DFT results

## cubic diamond (C), Al_{C}–H_{i} center, charge 0, Cs symmetry, local vibrational mode: the highest of 2, an asymmetric C-H-Al stretch
DFT-r2SCAN results
share of the mode's kinetic energy (on the defect's H): 0.94
share of the mode's kinetic energy (on a C 1.10 Å from the defect's H): 0.04
angle of the motion from a ⟨111⟩ direction (for the defect's H): 1 degrees

## zinc-blende SiGe [F-43m], vacancy of Si next to interstitial H, an ordered alloy, charge -1, C3v symmetry, local vibrational mode: the 2nd highest of 2, a bend or wag of H across its bond to Ge, 2-fold degenerate
DFT-r2SCAN results
remark: the ground state's spin is unsure; another spin is lower in r2SCAN
share of the mode's kinetic energy (on the defect's H): 0.89
share of the mode's kinetic energy (on a nearby Si): 0.03

## α-quartz SiO2 [P3221, trigonal], C_{Si}–O_{i} center, charge 0, C1 symmetry, local vibrational mode: the 4th highest of 5, in a phonon gap
DFT-r2SCAN results
share of the mode's kinetic energy (on an O 1.38 Å from the defect's C, the higher in share of 2 such): 0.27
share of the mode's kinetic energy (on the defect's C): 0.19
share of the mode's kinetic energy (on an O 1.38 Å from the defect's C, the lower in share of 2 such): 0.18
share of the mode's kinetic energy (on a nearby Si, the higher in share of 2 such): 0.13
share of the mode's kinetic energy (on a nearby Si, the lower in share of 2 such): 0.12
share of the mode's kinetic energy (on the defect's O): 0.03

## α-GaN, Li_{Ga} defect, charge 0, Cs but nearly C3v symmetry, local vibrational mode: the 2nd highest of 5, mainly a stretch of N-Li, in a phonon gap
DFT-r2SCAN results
share of the mode's kinetic energy (on an N 2.10 Å from the defect's Li): 0.53
share of the mode's kinetic energy (on the defect's Li): 0.20
share of the mode's kinetic energy (on an N 2.16 Å from the defect's Li): 0.06
share of the mode's kinetic energy (on an N 1.95 Å from the defect's Li): 0.02

## diamond cubic Si [Fd-3m, cubic], Se_{Si}–H_{i} center, charge +1, C3v symmetry, local vibrational mode: the highest of 2, mainly a stretch of Si-H
DFT-r2SCAN results
share of the mode's kinetic energy (on the defect's H): 0.97
share of the mode's kinetic energy (on a Si 1.51 Å from the defect's H): 0.03
angle of the motion from a ⟨111⟩ direction (for the defect's H): 0 degrees

## 4H-SiC [P63mc], interstitial N, 4H polytype, charge 0, Cs symmetry, local vibrational mode: the highest of 4, mainly a stretch of C-N
DFT-r2SCAN results
share of the mode's kinetic energy (on a C 1.38 Å from the defect's N): 0.52
share of the mode's kinetic energy (on the defect's N): 0.47
angle of the motion from the c axis (for the defect's N): 54 degrees

## β-Ga2O3, In_{Ga}–H_{i} center, charge +1, at a 6-fold site of Ga, C1 symmetry, local vibrational mode: the 2nd highest of 3, a bend or wag of H across its bond to O
DFT-r2SCAN results
share of the mode's kinetic energy (on the defect's H): 0.96
share of the mode's kinetic energy (on an O 1.00 Å from the defect's H): 0.03

## HfZrO4 [Pc], C on O's site next to C on O's site, polar orthorhombic phase, Hf and Zr in alternate (001) planes, charge 0, at a 4-fold site of O, C1 symmetry, local vibrational mode: the only one, mainly a stretch of C-C
DFT-r2SCAN results
share of the mode's kinetic energy (on the other of the defect's two C): 0.51
share of the mode's kinetic energy (on one of the defect's two C): 0.48

## InGaZnO4 [P2/m, monoclinic], N_{i} defect, Ga and Zn ordered in rows, charge +2, C1 symmetry, local vibrational mode: the highest of 3 found about its light atoms
DFT-r2SCAN results
remark: further local modes may be missing
share of the mode's kinetic energy (on the defect's N): 0.66
share of the mode's kinetic energy (on an O 1.34 Å from the defect's N): 0.25
share of the mode's kinetic energy (on an O 1.37 Å from the defect's N): 0.08

## alpha-Ge, N_{Ge}–Si_{Ge} center, at the measured lattice, charge +1, C3v symmetry, local vibrational mode: the highest of 4, shared by the defect's N and Si
DFT-r2SCAN results
share of the mode's kinetic energy (on the defect's N): 0.75
share of the mode's kinetic energy (on the defect's Si): 0.23
angle of the motion from a ⟨111⟩ direction (for the defect's N): 0 degrees

## alpha-Al2O3 [R-3c], Hf on Al's site next to interstitial H, charge -1, C1 but nearly C3 symmetry, local vibrational mode: the 3rd highest of 3
DFT-r2SCAN results
share of the mode's kinetic energy (on the defect's H): 0.93
share of the mode's kinetic energy (on an O 2.07 Å from the defect's H): 0.02
angle of the motion from the c axis (for the defect's H): 89 degrees

## HfSiO4 [I41/amd], Si on Hf's site next to a vacancy of O, charge +2, Cs symmetry, local vibrational mode: the 4th highest of 5, mostly of atoms other than the defect's Si, in a phonon gap
DFT-r2SCAN results
share of the mode's kinetic energy (on an O 1.89 Å from the defect's Si): 0.30
share of the mode's kinetic energy (on a nearby Si, the highest in share of 4 such): 0.20
share of the mode's kinetic energy (on an O 1.83 Å from the defect's Si, the highest in share of 3 such): 0.09
share of the mode's kinetic energy (on an O 1.83 Å from the defect's Si, the 2nd highest in share of 3 such): 0.08
share of the mode's kinetic energy (on a nearby Si, the 2nd highest in share of 4 such): 0.07
share of the mode's kinetic energy (on a nearby Si, the 3rd highest in share of 4 such): 0.07